Calculations on CsLu(CO3)2 (P-4m2, #115) with HSE06, of the electrons alone, at long wavelengths yield a n_max − n_min of 0.005 and a RI of 1.488.
Calculations on LiCaLaN2 (P3m1, #156) with r2SCAN, of the electrons alone, at long wavelengths yield a n_max − n_min of 0.103 and a RI of 2.552.